{"compound": "MgZn₄S₃Te₂", "space_group": "Imm2", "system": "using the CdZn₄S₃Te₂ cell parameters", "method": "HSE06 hybrid DFT", "computed E_gap [eV]": 1.87}
{"compound": "CaLaRhNi", "space_group": "Amm2", "method": "GGA-PBEsol", "a-axis length [Å]": 4.082, "lattice parameter b [Å]": 3.995, "lattice parameter c [Å]": 10.67, "density ρ [g/cm^3]": 6.500, "average nearest-neighbor distance [Å]": 2.733}